At the HSE06 with spin–orbit coupling level, electrons as charge carriers in Hg2CdZnS4 [I-42m] shows a Seebeck coefficient at 300 K and a carrier concentration of 1e+18 cm⁻³ of -236 μV K⁻¹, a Seebeck coefficient at 300 K and a carrier concentration of 1e+19 cm⁻³ of -84 μV K⁻¹ and a Seebeck coefficient at 300 K and a carrier concentration of 1e+20 cm⁻³ of -23 μV K⁻¹.
At the r²SCAN level, Zr2O(AsO4)2 [C2/m] (at 600 K) shows a frequency below which phonons contribute 50% of κL in 100 nm grains of 83 1/cm and a frequency below which phonons contribute 90% of κL in 100 nm grains of 369 1/cm.
According to r²SCAN, half-Heusler ScNiBi [F-43m] has an average phonon frequency of the Sc atoms of 205 1/cm, an average phonon frequency of the Ni atoms of 174 1/cm and an average phonon frequency of the Bi atoms of 104 1/cm.
At the r²SCAN level, Sr4BiSbO [I4mm] shows a no of 2.789 and a refractive index for light polarized along the c axis of 2.696.